Computed values

- NiAl6Ge2 (P-62m): DFT (r2SCAN) mean Bader charge (Ni) -4.23 e, mean Bader charge (Al) 1.45 e, mean Bader charge (Ge) -2.24 e
- SmNiGe2 (Cmcm): DFT (r2SCAN) mean Bader basin volume (Sm) 18.6 Å³, mean Bader basin volume (Ni) 14.2 Å³, mean Bader basin volume (Ge) 19.8 Å³
- Ti2PdN (Cmcm): DFT (r2SCAN) density 7.09 g/cm³
- Y4Mg3Ru2 (P2/m): DFT (r2SCAN) elastic constant (C11) 76.0 GPa, elastic constant (C12) 45.0 GPa, elastic constant (C13) 31.6 GPa, elastic constant (C22) 79.2 GPa, elastic constant (C23) 37.9 GPa, elastic constant (C33) 72.5 GPa